Calculated properties

- second transition state for cleavage of the Ge–Si bond in the SiGe cluster model Ge(SiH3)(OH)2-SiH3 by OH⁻ in water, 6 further explicit waters, etchant at 1 mol/L, associative path; at this point: Ge-Si breaks: ωB97M-V/SMD//B3LYP-D4 Wiberg bond index of the Ge–Si bond to the leaving group 0.07, intrinsic atomic orbital partial charge on the central germanium atom 1.29 e, charge of the departing Si atom in the intrinsic atomic orbital basis -0.30 e